First-principles data

ordered ScGa$_{0.5}$Al$_{0.5}$S$_{3}$ (Cm) by LDA (remark: doubtful: it includes the strain energy of another functional's geometry) → formation energy -1.47 eV per atom
SnSiO4 (P321) by PBEsol → formation energy -2.08 eV per atom
BiVS2Se2 (Pm) by LDA (remark: doubtful: it includes the strain energy of another functional's geometry) → formation energy -0.48 eV per atom
ZnCdSSe (Pm) by PBEsol (remark: doubtful: it includes the strain energy of another functional's geometry) → formation energy -0.64 eV per atom
NbS$_{3}$SeSn (Pm), 2D slab, 1-layer by PBE+D3(BJ) → formation energy -0.62 eV per atom
1T-tin(IV) selenide (P$\bar{3}$m1) by rev-vdW-DF2 → formation energy -0.34 eV per atom; vs experimental value: formation enthalpy -124.7 kJ/mol (298 K)
chalcopyrite AGSe (I$\bar{4}$2d) by PBE (remark: doubtful: it includes the strain energy of another functional's geometry) → formation energy -0.44 eV per atom; vs experimental value: formation enthalpy -0.6203 eV/atom (298 K, EMF)
hexagonal lanthana (P$\bar{3}$m1) by r2SCAN → formation energy -3.76 eV per atom; vs experimental value: formation enthalpy -1793 kJ/mol (trigonal)